First-principles data

| formula | space group | system | method | remark | result |
|---|---|---|---|---|---|
| Ag/Cu(100) (single adatom, 1.5% biaxial compression) | - | - | r2SCAN+rVV10 | - | adatom–Cu bond length (shortest) at the most stable site 2.58 angstrom; had at the global-minimum site (zero at the clean surface's outermost atom) 1.90 angstrom; QTAIM (Bader) charge at the minimum-energy site -0.05 e; adatom local spin magnetic moment, magnitude, by Hirshfeld analysis at the energetically most favorable site 0.00 μ_B |
| HfZrO4 (hafnium zirconium oxide) | Pc, no. 7 | Sc–Ti complex (Sc_Hf–Ti_Hf), polar orthorhombic phase, Hf and Zr in alternate (001) planes, charge 0, spin 1/2, about C1 symmetry, nucleus: Hf with 7 O at 2.02 to 2.41 Å, 4.68 Å from the atom with the most spin | r2SCAN on HSE06 geometries | a lower, rearranged state exists | net spin within the atom's Voronoi cell 0.001 electrons |
| reaction CoCl2* + Si* → CoCl* + SiCl* on Co/Si-terminated CoSi(100) precovered with 13.7 Si per nm² | - | in-plane cell area 1.17 nm² | harmonic transition-state theory on r2SCAN+rVV10//rev-vdW-DF2 | the same calculation in rev-vdW-DF2 missed its lab check on clean surfaces' barriers; the surface itself rearranges; the layer rearranges into a higher form than its reference, and a lower one may exist; the barrier may be too high, as the path starts above the reactants' lowest state; a lower path, on which other bonds change too, may exist; the path may rise further; the barrier may be too low, as DFT didn't follow the whole path; only an estimate, as no saddle converged; the slab's lower magnetic state isn't used | log10(k_rev/s⁻¹) at 300 °C, per site at unit coverages -8.1 |
| isolated Mg adatom on Mo(211) | - | - | RPBE | the same calculation in r2SCAN+rVV10 missed its lab check on metal adatoms | atomic adsorption energy with respect to the isolated atom (negative means binding) -2.003 eV |
| AlCl3/Al3Sc(111) adsorption system (Al/Sc-terminated, precovered with 10.3 Sc atoms nm⁻²) | - | in-plane cell area 1.16 nm² | r2SCAN+rVV10//rev-vdW-DF2 | the same calculation in rev-vdW-DF2 missed its lab check on clean surfaces; may include the slab's own magnetism; the program warned about an electronic state; an adsorbed state may be short-lived; it may split as it lands | chemisorption or physisorption energy (negative if bound) -4.34 eV; change in adsorption energy relative to the clean surface (positive = weaker binding) -2.49 eV |
| baddeleyite-type HfO2 | - | C–Sn complex (C_O–Sn_Hf), charge +1, spin 1/2, on the O site with 3 Hf at a mean 2.08 Å, about C1 symmetry, nucleus: Hf with 7 O at 2.04 to 2.25 Å, 3.07 Å from the atom with the most spin | r2SCAN on HSE06 geometries | this charge is never the stable one | net spin within the atom's Voronoi cell 0.008 electrons |
| (2×1)-reconstructed Ge(100) surface with each dimer capped by one SH and one H and all SH on the same side of the row | - | band of the S-H stretch of weakly hydrogen-bonded SH bonded to Ge (one mode per cell) at the reacting site before the step S-H* + SiMe3(NMe2) → S-SiMe3* + HNMe2, in-plane cell area of 1.3 nm² | GGA-PBEsol | not checked against measurements | infrared intensity I⊥ (per cell, field perpendicular to the surface plane) 0.1 km/mol |
| interstitial O atom near the interface of Al2O3 with GaN(0001) | - | 2.9 Å on the Al2O3 side of interface 2 (N-face GaN(000-1)/a-Al2O3), bonded to 2 Al + 1 O at charge 0 and to 4 Al at charge -2 | HISS | one site in one model; a metastable level in HSE06; its depth differs with its charge; the same calculation in HSE06 missed its lab check | thermodynamic charge transition level ε(0/-1) referenced to the GaN valence band maximum 1.65 eV; thermodynamic charge transition level ε(-1/-2) referenced to the GaN valence band maximum 1.10 eV |